We ran a mean-field microkinetic model on RPBE//rev-vdW-DF2 (worse than guessing on published processes) on ABC-type thermal ALD of RhAl on Al/Rh-terminated RhAl(110) (A = [RhCl(PF3)2]2, B = Al(CH3)2Cl, C = H2) (doses: 10 Pa for 2 s then 100 Pa for 10 s then 100 Pa for 10 s, with 5 s purges) (remark: this model missed its lab check; growth from the precursor alone may be false) and found that its bottom of the ALD process temperature window, scan of 50–400 °C is 300 °C and its upper temperature limit of the ALD window (scanned from 50 to 400 °C) is 375 °C.

When a two-atom system of uncharged Mn and Sn in free space (screened-to-unscreened ratio of the internuclear potential, for the lowest state found) is calculated with scalar-relativistic r2SCAN (remark: not checked against measurements), the Coulomb screening factor for atoms 0.7 Å apart is 0.0237, the Coulomb screening factor for atoms 0.8 Å apart is 0.0166, the Coulomb screening factor for atoms 0.9 Å apart is 0.0121, the Coulomb screening factor for atoms 1 Å apart is 0.00883, the Coulomb screening factor for atoms 1.1 Å apart is 0.00640 and the Coulomb screening factor for atoms 1.2 Å apart is 0.00460.

When gaseous Ga(CF3)2 (name: bis(trifluoromethyl)gallium) is calculated with PBE0-D3(BJ)//ωB97X-D3(BJ) (remark: not checked against measurements), the vertical ionisation energy (VIE) is 9.07 eV, the IP_ad is 7.87 eV, the VEA is 2.03 eV, the electron affinity (adiabatic) is 2.64 eV and the anion vertical detachment energy is 3.22 eV.

We ran r2SCAN+rVV10 on the etch step (*Si)(*SiF)2SiF + H2O(g) + H2O(g) → (*Si)(*SiF)2Si(OH) + HF(g) + H2O(g) (H2O replacing F, with a second H2O as the proton's relay) on F-covered Si(110) with one adatom bound to each topmost Si (1.25 nm² slab model) and found that its barrier ZPE correction (referenced to the adsorbed initial state) is -0.06 eV, its zero-point energy correction to the TS energy with respect to the isolated reactants is 0.15 eV, its E_coads(with ZPE) − E_coads(without ZPE) for both molecules before reaction is 0.21 eV and its zero-point energy correction to the reaction energy from separated reactants to separated products is -0.01 eV.

When the etch step *AlF2 + HCl(g) → *AlF2-Cl + H (on 1 O) (HCl splitting its H-Cl bond) on amorphous Al2O3 with 7.2 F per nm² (at a site with one Al that starts bonded to F at 1.65, F at 1.72, O at 1.79 and O at 1.82 Å, 1.11 nm² cell) is calculated with transition-state theory on RPBE//r2SCAN+rVV10 (remark: not checked against measurements; one patch of a glass that a learned potential made; one site of one small amorphous model; the surface is metastable, as it has a lower form), the decadic logarithm of the barrier-crossing frequency per vacant site in s⁻¹ from the gas at 1 Torr and 250 °C is -5.6, the decadic logarithm of the barrier-crossing frequency per vacant site in s⁻¹ from the gas at 1 Torr and 600 °C is -2.3, the log₁₀ of the surface reaction rate constant k (s⁻¹) from the adsorbed state at 25 °C is -5.7 and the log₁₀ of the surface reaction rate constant k (s⁻¹) from the adsorbed state at 250 °C is 2.1.

When dissociation of adsorbed cyclo[C(CH2CH3)CH(O)CHCHCHCH] into cyclo[C(CH2CH2)CH(O)CHCHCHCH]* and H* on Ru(10-11) is calculated with RPBE//rev-vdW-DF2, the Ea from the adsorbed reactant is 0.81 eV.

We ran DFT (PBEsol) on Si vacancy in CaSi (space group Cmcm) (remark: the same calculation in r2SCAN missed its lab check on diffusion in compounds) and found that its migration energy along the c axis is 0.54 eV and its activation energy for diffusion along c (formation + migration), stoichiometric crystal at 300 °C is 2.12 eV.

When the transition state of the gas-phase abstraction Pt(CH3)2(cod) + CH3 → Pt(cyclo[CH2CH2CHCHCH2CHCHCH])(CH3)2 + CH4 (doublet path; cod: 1,5-cyclooctadiene) is calculated with ωB97X-D3(BJ), the imag. freq. (abs. value) is 1578 cm^-1, the sum of Hirshfeld charges on the atoms of the first reactant is 0.01 e and the net spin population on the first reactant fragment is 0.44.

We ran PBEsol + Boltzmann transport with a constant relaxation time on hexagonal LuAuSi (space group P-6m2, no. 187) (r2SCAN-relaxed structure) (remark: the same calculation in r2SCAN missed its lab check on Hall coefficients for a constant mean free path; the mean Hall coefficient's sign depends on the scattering that is assumed) and found that its 295 K ordinary Hall coeff. (low field, B along a, − for electrons, + for holes) is 24.8 ×10⁻¹⁰ m³/C, its low-field ordinary RH (295 K, H ∥ c) is 74.3 ×10⁻¹⁰ m³/C and its ordinary Hall effect (OHE) coefficient averaged over orientations at 295 K (weak field, negative for electrons) is 41.3 ×10⁻¹⁰ m³/C.

When B_Be in bromellite (beryllia) (charge +1, atom: O with 1 B at 1.51 Å and 3 Be at 1.73 Å, 1.5 Å from the defect) is calculated with r2SCAN ΔSCF (remark: such values missed their lab check), the O 1s binding energy shift with respect to the pristine bulk is 1.54 eV, the O 1s initial-state CLS vs. defect-free bulk is 1.66 eV and the final-state contribution to the O 1s core-level shift relative to the perfect crystal is -0.12 eV.

When tetragonal (P42/nmc) HfO2 with Al on 6.25% of the cation sites and Nb on 6.25% of the cation sites (clamped to the polar phase's (001) plane at +2% biaxial strain, in its own lowest orientation, one quasi-random Hf28Al2Nb2O64 cell) is calculated with DFT (PBEsol) (remark: not checked against measurements; the tetragonal cell is distorted, and is tetragonal only on average), the calculated VBM–CBM gap (counting any defect levels) is 3.38 eV.

We ran vdW-DF2 on Cl2 adsorbed on a bare CoSi2(111) slab with a Si-Co-Si surface trilayer (coverage 0.91 per nm², reacted: split into 2 × Cl (on Co and Si), 1 Cl-Cl bond opened) (remark: not checked against measurements; may include a relaxation of the slab itself) and found that its E_ads for reactive adsorption from the gas phase (negative if exothermic) is -3.63 eV.

When the gas-phase dissociative electron attachment e⁻ + FeCp(OH) → FeCp + OH⁻ is calculated with B2GP-PLYP-D3(BJ)//ωB97X-D3(BJ) (remark: not checked against measurements; a ground state's spin is unsure), the minimum energy thermochemically required for the reaction at 0 K is 2.74 eV.

We ran HSE06 on r2SCAN geometries on a Zn atom (bonded to 4 O; to 5 O without the defect; 3.23 Å from the defect) at interstitial H (charge -1; as a hydroxyl; nearest metals Zn at 2.4 Å, Zn at 2.5 Å, Zn at 2.5 Å, Zn at 2.5 Å and Zn at 2.6 Å) in amorphous indium-zinc oxide (1:5 In:Zn) (remark: such values missed their lab check; a learned potential made the glass; it may ionize in a larger cell; metals trap two of the electrons, and in HSE06 such forms are almost never as stable as charge +1) and found that its C_Q(⁶⁷Zn) is 33.0 MHz.

We ran r2SCAN meta-GGA on an O atom (bonded to 4 In; 3.93 Å from the defect) at interstitial H (charge -1; as H on metal; nearest metals In at 1.9 Å, In at 2.0 Å, In at 2.8 Å, In at 2.8 Å and In at 3.3 Å) in amorphous In2O3 (remark: not checked against measurements; a learned potential made the glass; usually not the lowest form at this charge; without the cell's charged background, about 0.2 eV higher per unit of positive charge; with the core hole its sign may differ) and found that its initial-state O 1s core-level binding energy shift relative to the O average in the defect-free film is 0.12 eV and its initial-state O 1s core-level shift (CLS) from the same atom's binding energy in the pristine structure is 0.00 eV.

We ran DFT (PBEsol) on lanthanum-doped wurtzite Al0.83Sc0.17N (8.33% of cation sites) (no applied stress, one SQS realization with cell contents Al36Sc8La4N48) (remark: not checked against measurements) and found that its lattice constant a is 3.262 Å and its c is 5.079 Å.

We ran PBEsol ΔSCF on r2SCAN+rVV10 geometries on a C atom (bonded to 2 H, C and P) of intact adsorbed BuPO3H2 on hydroxylated (-111) surface of monoclinic HfO2 with 2.3 terminal and 2.3 bridging OH groups per nm² (surface concentration Γ = 0.76 nm⁻²) (remark: not checked against measurements; at best metastable, as a reacted form is lower) and found that its core-level C 1s binding-energy shift (relative to C bonded to 2 H, C and P in gaseous BuPO3H2) is -0.70 eV.

When SiC (space group P63mc) (4H polytype, in tension along [2-1-10], other stresses relaxed) is calculated with r2SCAN meta-GGA (remark: this method missed its lab check), the ideal tensile strength σ_ideal at the first Cauchy stress maximum is 60.0 GPa and the σ_ideal/E is 0.119.

When the reaction H2O* + Br* → HBr* + OH* on W(110) is calculated with harmonic transition-state theory on rev-vdW-DF2 (remark: this method missed its lab check on barriers), the log10(kf/s⁻¹) at 200 °C, per site at unit coverages is 0.4, the log10(kf/s⁻¹) at 300 °C, per site at unit coverages is 2.5, the log10(kf/s⁻¹) at 400 °C, per site at unit coverages is 4.0 and the base-10 logarithm of the per-site reverse rate constant in s⁻¹ at 300 °C and unit coverages is 11.9.

When the reaction Ru(CO)3(tmm·H)* + H2 → RuH(CO)3(tmm·H)* + H* (with that H on an atom that held the fragment) on hydroxylated monoclinic ZrO2(-111), with 4.5 bridging OH per nm², carrying the product of O-H* + Ru(tmm)(CO)3 → O-Ru(CO)3(tmm·H)* (slab cell with a surface area of 1.33 nm²) is calculated with ωB97M-V//r2SCAN+rVV10 (remark: not checked against measurements; the reference surface relaxed to a lower form; the surface rearranged as it relaxed), the apparent activation energy relative to the separated reactants is 1.20 eV and the reaction energy before product desorption, relative to the separated reactants is -0.59 eV.

When dissociative electron capture by gaseous CH2NH2 to give NH2CH + H⁻ (parent molecule: aminomethyl radical) is calculated with B2GP-PLYP-D3(BJ)//ωB97X-D3(BJ) (remark: not checked against measurements), the minimum energy thermochemically required for the reaction at 0 K is 2.63 eV.

We ran RPBE-D3//r2SCAN+rVV10 on SiH2(NEt2)2 adsorbed on bare bixbyite Y2O3(111) (molecular adsorption, coverage 0.52 nm⁻²) (remark: not checked against measurements) and found that its Ead (negative values indicate attraction to the surface) is -1.95 eV.

When the gas-phase reaction WCl5(NMe2) → WCl5 + NMe2 is calculated with PBE0-D3(BJ) (remark: not checked against measurements; spin-orbit coupling is treated only roughly), the bond dissociation enthalpy at 298 K is 197.2 kJ/mol and the reaction entropy at 298 K and 1 bar is 183 J/(mol K).

When gaseous Zn(NHMe)2 (name: bis(methylamido)zinc) is calculated with CCSD(T)//ωB97X-D3(BJ) (remark: not checked against measurements; the ion is at best metastable), the electron affinity (adiabatic) is -0.28 eV and the anion vertical detachment energy is 0.85 eV.

When an adlayer of NH2 on silicon-terminated RhSi (011) of MnP prototype (lattice constants b < a < c) (lateral cell area: 1.58 nm²) is calculated with rev-vdW-DF2 (remark: not checked against measurements; the surface itself rearranges; may be far too high, as forms that rebuild the surface were set aside), the mean reaction energy per adsorbate for forming the adlayer from NH3(g) and H2(g), at 13.9 nm⁻² is -0.09 eV.

When the MoO(CH3)Cl3 + H → MoOCl3 + CH4 reaction with all species adsorbed on Mo(321) is calculated with harmonic transition-state theory on r2SCAN+rVV10//rev-vdW-DF2 (remark: the same calculation in rev-vdW-DF2 missed its lab check on barriers; only an estimate, as no saddle converged; further bonds break past the saddle), the log10(kf/s⁻¹) at 200 °C, per site at unit coverages is 4.2, the log10(kf/s⁻¹) at 300 °C, per site at unit coverages is 5.9, the log10(kf/s⁻¹) at 400 °C, per site at unit coverages is 7.1 and the base-10 logarithm of the per-site reverse rate constant in s⁻¹ at 300 °C and unit coverages is 3.2.

When AlF2I adsorbed on Al-terminated γ-TiAl(110) is calculated with detailed balance with unit sticking on rev-vdW-DF2 (remark: this method missed its lab check on binding energies), the log10(kd/s⁻¹) for desorption at 200 °C is -6.0, the log10(kd/s⁻¹) for desorption at 300 °C is -1.9 and the log10(kd/s⁻¹) for desorption at 400 °C is 0.9.

We ran HSE06 hybrid DFT on Pt on Ga's site in β-Ga2O3 (space group C2/m) (octahedral Ga site, charge +1) and found that its distance between Pt and its 4 nearest O neighbours is 1.99 Å, its longitudinal force constant ΦL(Pt–O) for the 4 O atoms nearest to Pt is 14.3 eV/Å², its d(Pt–O) for the 5th–6th nearest O atoms is 2.02 Å and its bond-stretching force constant k between Pt and its 5th through 6th closest O atoms is 11.7 eV/Å².

We ran HSE06 hybrid DFT on polar orthorhombic (Pca21) ZrO2 with Ge on 3.12% of the cation sites (stress-free, one quasi-random Zr31GeO64 cell, single domain, axis 1 the long one and 3 along the polarization as counted from fluorite) (remark: not checked against measurements) and found that its piezoelectric modulus d33 is -1.7 pm/V, its piezoelectric modulus d31 is -6.0 pm/V, its piezoelectric modulus d32 is -2.4 pm/V, its piezoelectric modulus d15 is -5.9 pm/V, its piezoelectric modulus d24 is 9.5 pm/V and its clamped-film piezoelectric coefficient d33,f along c is -3.83 pm/V.

When the reaction CH3F* → CH3* + F* on Al-terminated Al3Ta(110) is calculated with harmonic transition-state theory on RPBE//rev-vdW-DF2, the log10 of the forward rate constant in s⁻¹ at 200 °C is 8.1, the log10 of the forward rate constant in s⁻¹ at 300 °C is 9.0, the log10 of the forward rate constant in s⁻¹ at 400 °C is 9.6, the base-10 logarithm of the per-site reverse rate constant in s⁻¹ at 300 °C and unit coverages is -10.0 and the log10 of the reactive sticking coefficient at 300 °C is -6.4.

We ran r2SCAN meta-GGA on Rh_i in wurtzite gallium(III) nitride (total magnetic moment 1 μB for q = 0 and 0 μB for q = -1, metastable configuration at q = 0) (remark: such energies were too low in their lab check) and found that its vertical photoionization energy for electron emission from charge state -1 is 0.93 eV and its vertical emission energy for radiative hole capture at charge state -1 is 1.43 eV.

We ran r2SCAN+rVV10 on one HF molecule in non-crystalline SiO2 (transition-state structure in the ring of 9 Si and 9 O forming one cell's limiting constriction, whose centre lies 2.19 Å from the nearest atom of the undistorted network, shortest contact 1.76 Å from guest H to host O) (remark: a learned potential made the glass) and found that its net charge of the molecule from Bader analysis is -0.04 e, its molecular bond distance d_mol is 0.947 Å, its maximum displacement d_max of any glass atom is 0.29 Å and its host strain energy is 0.27 eV.